Computed values

According to PBEsol on HSE06 geometries, fluorine incorporated on the oxygen sublattice neighboring a vacancy on the aluminum sublattice in α-aluminum oxide (#167) (charge 0, spin 1, about C1 symmetry, nucleus: O with 3 Al at 1.87 to 1.94 Å, with the most spin, mean of 2 alike) has an isotropic ¹⁷O hyperfine coupling a of -12.9 MHz, an axial ¹⁷O hyperfine coupling b (A∥ = a + 2b) of -45.2 MHz, a quadrupole coupling eQVzz/h of ¹⁷O of -8.69 MHz and a net spin on the atom (in its Voronoi cell) of 0.589 electrons.

According to DFT (PBEsol), tetragonal (P42/nmc) Hf0.5Zr0.5O2 with Sc on 12.5% of the cation sites and Nb on 12.5% of the cation sites (stress-free, one quasi-random Hf12Zr12Sc4Nb4O64 cell) (remark: the same calculation in r2SCAN+rVV10 missed its lab check) has a mean static permittivity (at fixed strain) of 56.2, a lowest principal static permittivity (at fixed strain) of 20.5, a middle principal static permittivity (at fixed strain) of 56.9 and a highest principal static permittivity (at fixed strain) of 91.0.

According to HSE06 on r2SCAN+rVV10 geometries, As-doped 2H-MoS2 (P63/mmc) with 2.08% of S sites substituted (7.7×10²⁰ cm⁻³) (bulk layered structure, periodically repeated neutral impurities, r2SCAN+rVV10 lattice of the pure host, spin-orbit coupling not included) (remark: this method missed its lab check) has a calculated change in the band gap (undoped host with as many holes in jellium) of -0.056 eV, an optical effective mass (undoped host with as many holes in jellium) of 0.774 m_e and a unscreened plasma energy (undoped host with as many holes in jellium) of 1.17 eV.

At the PBE0-D3(BJ)//ωB97X-D3(BJ) level, the gas-phase dissociative ionization e⁻ + O2CH → CO2⁺ + H + 2 e⁻ (parent molecule: the neutral radical of the formato ligand) (remark: not checked against measurements) shows a thermochemical threshold energy at 0 K of 13.19 eV.

According to ωB97M-V/SMD//B3LYP-D4 with no outer waters, the aqueous conversion of [Ni(C3H5NO2S)(H2O)3] (octahedral, triplet, ligand bound by 1 amine N, 1 carboxyl O and 1 thiol S) to [Ni(C3H5NO2S)(H2O)2] (square pyramidal, triplet, ligand bound by 1 amine N, 1 carboxyl O and 1 thiol S) (balanced by liquid water; ligand, in any protonation state: L-cysteinate) (remark: not checked against measurements) has a standard Gibbs energy change at 25 °C of 20.1 kJ/mol.

At the r2SCAN + spin-orbit coupling level, ε1-copper germanide (in the setting with a < b) (remark: not checked against measurements) shows a ballistic conductance per area (across the (111) plane) of 0.792 ×10¹⁵ S/m² and a ballistic conductance per area (mean over all planes) of 0.784 ×10¹⁵ S/m².

At the ωB97M-V//ωB97X-D3(BJ) level, gaseous RuF2(OH) (name: difluoro(hydroxo)ruthenium) (remark: a ground state's spin is unsure) shows a Ru 4d share of the extra electron's orbital in the relaxed anion of 54 %, a F 2p share of the extra electron's orbital in the relaxed anion of 20 %, a O 2p share of the extra electron's orbital in the relaxed anion of 13 %, a Ru 5s share of the extra electron's orbital in the relaxed anion of 8 %, a share of the extra electron's orbital in the relaxed anion that lies outside the free atoms' occupied shells of 4 % and a root-mean-square radius of the extra electron's orbital in the relaxed anion of 1.6 Å.

According to transition-state theory on ωB97M-V//r2SCAN+rVV10, the reaction HfCl4 → HfCl3* + Cl* at a full inhibitor layer of (dimethylamino)trimethylsilane (bound by SiMe3(NMe2) + H* → SiC3H9* + C2H7N; 3.4 per nm²), less one molecule per cell, on a-InGaZnO4 with a surface OH coverage of 6.9 per nm² (1.16 nm² periodic slab, gas held at 10 Pa) (remark: not checked against measurements; from a constrained structure, not a true saddle; one patch of a glass that a learned potential made; the slab has a lower form; the top may be a constrained point on the way into the layer; with estimated vibrations) has a Arrhenius activation energy of the reaction from the adsorbed state (250 °C) of 0.05 eV, a log10 of the rate constant of the reaction from the adsorbed state in s⁻¹ (250 °C) of 11.6, a log10 of the reverse rate constant in s⁻¹ (250 °C) of -2.6 and a log10 of the forward rate per site in s⁻¹, ignoring the reverse reaction (250 °C) of 3.5.